Simulation summary

When a Zn atom (bonded to 4 O at 1.91 to 2.16 Å) in a-GaZnO (Ga:Zn = 1:5) (defect-free, melt-quenched sample 3) is calculated with r²SCAN with semicore states (remark: such values missed their lab check; a learned potential made the glass), the ⁶⁷Zn NMR quadrupolar coupling parameter C_Q is 21.3 MHz.
We ran transition-state theory on rev-vdW-DF2//r²SCAN+rVV10 on the etch step (*NH)2(*O)Si(OH) + HF(g) → (*NH)2SiF(OH) + *OH (HF breaking the Si-O back bond) on a-Si₂N₂O (1.7 NH₂ nm⁻², 3.4 OH nm⁻², 3.4 NH nm⁻²) (attack on the 1.66 Å bond of the Si with pre-reaction bonds to O (1.62, 1.66 Å) and N (1.70, 1.73 Å), in a cell of 1.18 nm²) (remark: r2SCAN+rVV10 missed its lab check on barriers; a higher saddle may lie on the way; its edge-sharing tetrahedra may be unusually reactive; one patch of a glass that a learned potential made; one site of one small amorphous model; the surface is metastable, as it has a lower form) and found that its log10 of the elementary-step rate per free surface site in s⁻¹ from the gas at p = 1 Torr and T = 250 °C is -6.2, its log10 of the elementary-step rate per free surface site in s⁻¹ from the gas at p = 1 Torr and T = 600 °C is -2.6, its log10 of the rate constant in s⁻¹ for reaction from the adsorbed state at 25 °C is -17.0, its log10 of the rate constant in s⁻¹ for reaction from the adsorbed state at 250 °C is -4.1 and its log10 of the rate constant in s⁻¹ for reaction from the adsorbed state at 600 °C is 2.7.
When the band of the O-H stretch of hydrogen-bonded OH bonded to Si (one mode per cell) at the reacting site after the step Zn-O-H* + Hf(NMe2)4 → Zn-O-Hf(NMe2)3* + HNMe2 (earlier: ZnMe2 binds at O-H and loses Me as CH4, then H2O replaces the grafted group's Me with OH, releasing CH4) on α-cristobalite SiO₂(101) slab bearing 4.9 single silanols (≡Si-OH) per square nanometer of surface (computational cell 1.6 nm² in area) is calculated with rev-vdW-DF2 (remark: the product may have lower forms), the ⟨d⟩ of the stretching bonds is 1.024 Å.
We ran PBEsol on r²SCAN geometries on K diffusion via vacancies in hexagonal rhenium [#194] (occupying the Re lattice site, associated with a missing Re atom) (remark: not checked against measurements; may not be converged with the cell's size) and found that its binding energy of the solute–vacancy pair (positive values mean binding) is 1.85 eV.